{"compound": "S2Se2SnZr", "space_group": "P3m1", "method": "PBE+D3(BJ)", "shear modulus (Hill average) [GPa]": 21.54, "Young's modulus (Hill average) [GPa]": 53.74, "elastic constant C11 [GPa]": 117.8, "elastic constant C12 [GPa]": 28.40, "elastic constant C13 [GPa]": 10.75}
{"compound": "CdZnSiTe4", "space_group": "Aem2", "method": "PET-OMat-S (machine-learned potential)", "shear modulus (Hill average) [GPa]": 14.91, "Young's modulus (Hill average) [GPa]": 37.41, "highest zone-centre vibration of the computed cell [cm⁻¹]": 361.2, "energy relative to the I-4 order [meV/atom]": 1.772}